Calculated properties

Crystal & Case & Theory & Remark & Energy of the transition state less that on the clean surface, both relative to the gas [eV] \\
\hline
N2H4* → NH2NH* + H* on EtCp-precovered Ru(0001) (1.3 EtCp/nm²) & periodic surface cell of 1.59 square nanometres & optB88-vdW//rev-vdW-DF2 & the same calculation in rev-vdW-DF2 missed its lab check on clean surfaces' barriers; the clean surface's cell may differ in width & 0.26 \\
the reaction C2H2* → 2 CH* on Ir(111) precovered with 16.5 Si per nm² & 1.03 nm² cell & rev-vdW-DF2 & this method missed its lab check on clean surfaces' barriers; the layer has a lower arrangement that the search missed; the surface itself rearranges; the layer is metastable; the clean surface's value is doubtful & 0.97 \\
dissociation of adsorbed H2 into 2 adsorbed H atoms on Mo(110) at a Cl precoverage of 8.9 nm⁻² & periodic surface cell of 1.12 square nanometres & rev-vdW-DF2 & this method missed its lab check on clean surfaces' barriers; it binds differently on the clean surface & 0.86 \\
O2 dissociation (O2* → 2 O*) on Rh(111) with 1.3 preadsorbed Cp ligands per nm² & periodic surface cell of 1.57 square nanometres & rev-vdW-DF2 & this method missed its lab check on clean surfaces' barriers; the clean surface's value is doubtful; the clean surface's cell may differ in width & -0.16 \\
reaction Mo(N(CH3)2)4* → Mo(N(CH3)2)3* + N(CH3)2* on Si-terminated tetragonal MoSi2(112) precovered with 3.6 N(CH3)2 per nm² & periodic surface cell of 1.65 square nanometres & optB88-vdW//rev-vdW-DF2 & the same calculation in rev-vdW-DF2 missed its lab check on clean surfaces' barriers; the clean surface's value is doubtful; DFT didn't follow the whole path; it binds differently on the clean surface & 2.72 \\
reaction CO2* → CO* + O* on Al/Ni-terminated NiAl(110) precovered with 8.5 CO per nm² & periodic surface cell of 0.94 square nanometres & r2SCAN+rVV10//rev-vdW-DF2 & the same calculation in rev-vdW-DF2 missed its lab check on clean surfaces' barriers; the surface itself rearranges; it binds differently on the clean surface & 0.81 \\
SiH2Cl2(ads) → SiH2Cl(ads) + Cl(ads) on C54 TiSi2(111) (Si termination, N(CH3)2 precoverage 3.7 nm⁻²) & periodic surface cell of 1.36 square nanometres & optB88-vdW//rev-vdW-DF2 & the same calculation in rev-vdW-DF2 missed its lab check on clean surfaces' barriers; the layer rearranges into a higher form than its reference, and a lower one may exist; it binds differently on the clean surface; the clean surface's value is doubtful & 0.83 \\
reaction Cu(dmap)2* → Cu(CH3N(CH3)CH2CH(CH2)O)(dmap)* + H* on Al-terminated θ-CuAl2(001) precovered with 1.6 dmap per nm² & 1.83 nm² cell, dmap: 1-dimethylamino-2-propoxide & RPBE//rev-vdW-DF2 & the surface itself rearranges; the layer rearranges into a higher form than its reference, and a lower one may exist; a lower path, on which other bonds change too, may exist; it binds differently on the clean surface & 3.11 \\